Simulation summary

4H-silicon carbide(10-10) slab, H-passivated thin film, t = 10.7 Å by HSE06@PBE => theoretical smallest valence-to-conduction band gap at the same k-point 3.565 eV [observed: bulk SiC (3C, F-43m): smallest direct gap = 6.0 eV (298 K)]
ordered Mg0.6Zn0.4O [C2/m, no. 12] by PBE+U => theoretical smallest valence-to-conduction band gap at the same k-point 3.568 eV
Si2N2O (disilicon dinitride oxide), thin (110)-oriented layer, around 14 angstroms thick, outermost nitrogen swapped out for antimony by PBEsol+D3 => theoretical smallest valence-to-conduction band gap at the same k-point 1.820 eV
ordered Mg0.5Zn0.5O, thin (11-20)-oriented layer, approx. thickness: 8 Å, orientation: {110} (parent cubic basis), substitution: Hg for outermost Zn by PBE => theoretical smallest valence-to-conduction band gap at the same k-point 1.892 eV